DFT results

When the (100) surface plane of tetragonal ordered Cs0.5Rb0.5HCl2 [I422] (7.2 Å film) is calculated with SG4, the computed VBM–CBM gap is 5.39 eV.
We ran r²SCAN on the (100) surface of In2GaPSb2 [I-4m2] (4.4 Å film) and found that its computed VBM–CBM gap is 1.03 eV.